Calculated properties

tungsten telluride WTe<sub>2</sub> (Pmn2<sub>1</sub>), nanosheet, N = 2 layers by DFT-PBEsol => DOS within ~0.2 eV of E<sub>F</sub> 0.195 states/eV per atom
anti-ThCr2Si2-type La<sub>2</sub>BiO<sub>2</sub>, neutral vacancy on the Bi sublattice, supercell size: 25 atoms by AM05 => DOS within ~0.4 eV of E<sub>F</sub> 0.218 states/eV per atom
Ge2SSe, neutral S vacancy in a sheet, 32-atom cell by DFT-r2SCAN => electron affinity 3.80 eV
Hf2 S1 Se7 Sn2 (Cm) by PBE+D3(BJ) => formation enthalpy -0.88 eV per atom
wurtzite MgTe, (11-20) surface, slab thickness = 11.5 Å by DFT-PBE => calculated band gap 2.60 eV; vs measured: bulk MgTe (β, wurtzite, P63mc): band gap 3.49 eV (direct)
Al1 B1 Sb2 (R3m) by WC => DOS within ~0.4 eV of E<sub>F</sub> 0.072 states/eV per atom
TiGe2SiO8 (Pmmn) by DFT (LDA) (remark: doubtful: it includes the strain energy of another functional's geometry) => formation enthalpy -2.65 eV per atom
lutetium scandium nitride LuSc<sub>2</sub>N<sub>3</sub> (C2/m), Ba substituting for Lu, substituted fraction x = 1/5 by DFT-PBEsol (remark: doubtful: it includes the strain energy of another functional's geometry) => substitution energy E<sub>sub</sub> 7.04 eV
PbBrI (P3m1), sheet, 4 layers by DFT (LDA) (remark: doubtful) => ionisation energy 6.81 eV
intermetallic VW<sub>3</sub> (Cmmm), (010) surface, slab thickness = 11.1 Å by DFT-PBEsol => workfunction 4.88 eV
indium gallium aluminum arsenide In<sub>2</sub>GaAl<sub>2</sub>As<sub>5</sub> (R3m), (11-20) surface, slab thickness = 6.2 Å by DFT-PBEsol => electron affinity 4.83 eV
In2 Se1 Te1 (R3m), nanosheet, 1-layer slab by PBE+D3(BJ) (remark: doubtful) => electron affinity 4.16 eV